Sc2NiFeO6 (R3) was studied in PET-OMat-S (machine-learned potential), where its VRH shear modulus G equals 54.35 GPa, its Young's modulus (Voigt–Reuss–Hill average) equals 145.7 GPa, its C11 equals 247.0 GPa, its C12 equals 148.2 GPa, its C13 equals 95.86 GPa and its C33 equals 210.1 GPa.
YSc4N5 (C2/m) was studied in MACE-MPA-0 (machine-learned potential), where its VRH shear modulus G equals 148.2 GPa, its Young's modulus (Voigt–Reuss–Hill average) equals 348.4 GPa, its Voigt-Reuss-Hill Poisson ratio ν_VRH equals 0.176, its longitudinal sound speed in the polycrystalline material equals 9.049 km s⁻¹, its shear sound speed (polycrystalline) equals 5.675 km s⁻¹ and its elastic Debye temperature θD equals 807.6 K.
γ-MoC (P6̄m2, #187) was studied in MACE-MPA-0 (machine-learned potential), where its VRH shear modulus G equals 146.3 GPa, its Young's modulus (Voigt–Reuss–Hill average) equals 387.4 GPa, its C11 equals 548.4 GPa, its C12 equals 225.7 GPa, its C13 equals 258.1 GPa and its C33 equals 758.3 GPa.
Within SevenNet-0 (machine-learned potential), CaZrPd4P4 (C2/m) (remark: doubtful: it relaxed to a cell whose proportions differ from the given one's by over 8%) is found to have a VRH shear modulus G of 17.66 GPa, a Young's modulus (Voigt–Reuss–Hill average) of 50.49 GPa, a Voigt-Reuss-Hill Poisson ratio ν_VRH of 0.429, a longitudinal sound speed in the polycrystalline material of 4.579 km s⁻¹, a shear sound speed (polycrystalline) of 1.610 km s⁻¹ and an elastic Debye temperature θD of 213.6 K.